First-principles data

crystal	case	method	remark	E_vac − E_VBM [eV]
tungsten diselenide (WSe2)	two-dimensional structure, bilayer, one layer rotated by 180°, Se at the hollow site	PBE+D3(BJ)	-	4.97
Sb2Se2Te	two-dimensional structure, parallel bilayer, Se-on-Se stacking	HSE06@PBE	doubtful	4.61
WSSe	two-dimensional structure, bilayer, parallel stacking, S over Se	HSE06@PBE	doubtful	4.61
NiBr2	sheet, two layers, parallel, Br over Ni	LDA	-	6.04
WSeTe	sheet, two layers, parallel, Te over Se	BLYP	doubtful	5.13
Bi2Te2S	two-dimensional structure, 2L, θ = 180°, Te atop S	PBE+D3(BJ)	doubtful	5.08
BiSbTe3	two-dimensional structure, parallel bilayer, Te-on-Te stacking	PBE+D3(BJ)	-	4.91
boron phosphide (BP)	two-dimensional structure, 2L, θ = 180°, B atop B	r²SCAN+rVV10	-	5.33
InGaSTe	two-dimensional structure, 2L, θ = 180°, S atop Ga	r²SCAN+D3(BJ)-ATM	doubtful	4.94
Bi2Te3	sheet, two layers, parallel, Te over a deeper Te	RPBE+D3	-	4.86
InS	sheet, two layers, parallel, S over S	PBE+D3(BJ)	-	6.19
molybdenum diselenide (MoSe2)	two-dimensional structure, bilayer, one layer rotated by 180°, Se at the hollow site	LDA	-	5.38
InGaTe2	two-dimensional structure, bilayer, one layer rotated by 180°, Te at the hollow site	PBEsol+D3(BJ)	doubtful	4.68
MoSeTe	two-dimensional structure, bilayer, parallel stacking, Te over Se	HSE06@PBE	doubtful	5.60
InGaS2	two-dimensional structure, bilayer, parallel stacking, S over Ga	PBE+D3(BJ)	doubtful	5.70
Bi2SeTe2	sheet, two layers, parallel, Te over Bi	HSEsol	doubtful	6.21
tin(IV) sulfide (SnS2)	two-dimensional structure	HSE06	-	7.36
Al2TeSe	two-dimensional structure, 2L, θ = 180°, Se atop Te	PBE+D3(BJ)	doubtful	5.00
ScBiSe2Te	sheet, two layers, turned 180°, Te over Sc	r²SCAN	doubtful	6.53
Ga2SeS	sheet, two layers, parallel, S over Ga	LDA	doubtful	5.63
cobalt dioxide (CoO2)	two-dimensional structure, 2L, θ = 180°, O atop O	LDA+U	-	8.53
MoS2	sheet, two layers, turned 180°, S over a hollow	r²SCAN+rVV10	-	5.62
GaS	sheet, two layers, parallel, S over S	rev-vdW-DF2	-	6.23
BiAsSe2Te	sheet, two layers, turned 180°, Te over Bi	PBE+D3(BJ)	doubtful	5.66